Simulation summary

1. CaAgF5 (space group P-1): DFT-r2SCAN (remark: the magnetic order is undecided) magnetic moment 0.14 μB/atom
2. LiCaMgSiN3 (space group C2/m): DFT-r2SCAN crystal density 2.90 g/cc, energy relative to competing phases 3 meV per atom, cohesive energy of the solid 4.69 eV/atom